{"formula": "Ti6Mo2Cu3Ni", "sg": "I4mm, No. 107", "xc": "r²SCAN+rVV10", "E_form [eV per atom]": -0.14}
{"formula": "TiCrSi4C6", "sg": "Pmm2, No. 25", "xc": "HSE", "E_form [eV per atom]": -0.06}
{"formula": "ordered AgTe0.25S1.75", "sg": "P1, No. 1", "xc": "r²SCAN", "E_form [eV per atom]": -0.06}
{"formula": "TlBiCl6", "sg": "P312, No. 149", "xc": "SevenNet-0+D3(BJ) (machine-learned potential)", "E_form [eV per atom]": -1.00}
{"formula": "Pd5Cd", "sg": "P4/mmm", "xc": "HSE", "E_form [eV per atom]": -0.20}
{"formula": "In4B3Sb3As4", "sg": "R3m, No. 160", "xc": "r²SCAN", "E_form [eV per atom]": 0.23}
{"formula": "HfIrRhIn", "sg": "I-4m2, No. 119", "xc": "HSE", "E_form [eV per atom]": -0.94}
{"formula": "VNb2N3", "sg": "Cm, No. 8", "xc": "PET-OMAD-S (machine-learned potential)", "E_form [eV per atom]": -1.32}
{"formula": "Li2GaBS4", "sg": "I-4, No. 82", "xc": "MACE-MPA-0 (machine-learned potential)", "E_form [eV per atom]": -0.89}
{"formula": "CaRhZn5", "sg": "P4/mmm, No. 123", "xc": "r²SCAN", "E_form [eV per atom]": -0.18}
{"formula": "Sc3Au2Sn3", "sg": "P-62m, No. 189", "xc": "GAM", "E_form [eV per atom]": -0.46}
{"formula": "ordered Mg0.5Hg0.5Se", "sg": "C2/m, No. 12", "xc": "PET-MAD-S 1.6 (machine-learned potential)", "E_form [eV per atom]": -0.80}
{"formula": "vacancy-ordered double perovskite Cs2HfBr6", "xc": "DFT-LDA", "E_form [eV per atom]": -2.19, "measured": "formation enthalpy -1793 kJ/mol (298 K)"}
{"formula": "In2TiCl6", "sg": "C2/m, No. 12", "xc": "r²SCAN+rVV10", "E_form [eV per atom]": -1.52}
{"formula": "α-SnSe", "sg": "Pnma", "xc": "r²SCAN+rVV10", "E_form [eV per atom]": -0.48, "measured": "formation enthalpy -88.6 kJ/mol"}
{"formula": "CsCu4P3", "sg": "R-3m, No. 166", "xc": "r²SCAN+D3(BJ)-ATM", "E_form [eV per atom]": -0.15}
{"formula": "NbSi2C3", "sg": "I-4m2, No. 119", "xc": "AM05", "E_form [eV per atom]": 0.11}
{"formula": "KNaS", "sg": "Pnma", "xc": "GGA-PBEsol", "E_form [eV per atom]": -0.87}
{"formula": "HfTiWSi6", "sg": "P2, No. 3", "xc": "r²SCAN", "E_form [eV per atom]": -0.42}
{"formula": "BaPtAs", "sg": "P-6m2", "xc": "r²SCAN", "E_form [eV per atom]": -1.14}
{"formula": "WP", "sg": "I41md, No. 109", "xc": "rSCAN", "remark": "doubtful: it includes the strain energy of another functional's geometry", "E_form [eV per atom]": -0.41}
{"formula": "HfTiNbPd", "sg": "P4mm", "xc": "RPA@r²SCAN", "E_form [eV per atom]": -0.33}
{"formula": "K2NaOBr", "sg": "P4/mmm, No. 123", "xc": "MACE-MPA-0 (machine-learned potential)", "E_form [eV per atom]": -1.47}
{"formula": "ordered Cd0.75Zn0.25O", "sg": "I4/mmm, No. 139", "xc": "GGA-PBEsol", "E_form [eV per atom]": -1.10}